First-principles data

compound	symmetry	system	method	ionisation energy [eV]
(001)-oriented MgK2H4 surface	I4/mmm	film 13.4 angstroms in thickness	HSE06 hybrid DFT	4.21
SnGeS3	P21/c	isolated sheet, 2-layer slab	rVV10	5.73
(010)-oriented NbRbS3 surface	Cmc21	film 6.1 angstroms in thickness	HSE06 hybrid DFT	5.19
(11-20)-oriented SnInI3 surface	R-3	film 8.0 angstroms in thickness	EV93	5.04
(11-20)-oriented BiGaCsH surface	P3m1	film 11.3 angstroms in thickness	AM05	3.31
(111)-oriented ThS2 surface	Fm-3m	film 11.4 angstroms in thickness	HSE06 hybrid DFT	6.78
(11-20)-oriented TlBa2PCl2 surface	P-6m2	film 6.7 angstroms in thickness	WC	2.73
LiLuSTe	P3m1	(11-20) surface, 10.2 Å film	DFT-LDA	5.25
(11-20)-oriented CuSrAs surface	P63/mmc	film 8.4 angstroms in thickness	DFT-LDA	3.66
MgCd4S2Te3	R3m	(11-20) surface, 8.8 Å film	HSE06 hybrid DFT	6.07
(110)-oriented LaSO surface	Cmce	film 8.0 angstroms in thickness	r2SCAN meta-GGA	3.94
α-ZrI2	-	isolated sheet, 4-layer slab	DFT-LDA	4.11